Calculated properties

1. Bi1 La1 Si1 V3 (space group Pmm2, no. 25): DFT (r2SCAN) magnetization M 0.00 Bohr magnetons per atom
2. Na3 Rb1 S4 Ti1 (space group P-43m, no. 215): HSEsol magnetization M 0.00 Bohr magnetons per atom
3. Ba2MoSnAs4 (space group Pnnm): DFT (r2SCAN) magnetization M 0.00 Bohr magnetons per atom
4. Cu1 Li1 Mg6 O8 (space group Fm-3m, no. 225): hybrid DFT (HSE06) magnetization M 0.00 Bohr magnetons per atom
5. Eu3Cu2Se4 (space group R-3m): DFT (r2SCAN) (remark: the magnetic order is undecided) magnetization M 2.33 Bohr magnetons per atom
6. Cr2ReC (space group R-3m): DFT (r2SCAN) magnetization M 0.00 Bohr magnetons per atom
7. O5 Ta1 W1 (space group P2₁/c, no. 14): r2SCAN+U magnetization M 0.00 Bohr magnetons per atom
8. Ga2 Ge1 O5 (space group C2/m, no. 12): DFT (r2SCAN) magnetization M 0.00 Bohr magnetons per atom
9. Ir1 Ni3 O5 (space group P2₁/c, no. 14): r2SCAN+U magnetization M 0.00 Bohr magnetons per atom
10. Al1 Sb3 Zn3 (space group P-6m2, no. 187): r2SCAN+rVV10 magnetization M 0.00 Bohr magnetons per atom
11. La1 N5 Ti1 Zr2 (space group P2₁, no. 4): DFT (r2SCAN) magnetization M 0.00 Bohr magnetons per atom
12. Al2 Mg1 Se3 Te1 (space group P2/m, no. 10): r2SCAN+rVV10 magnetization M 0.00 Bohr magnetons per atom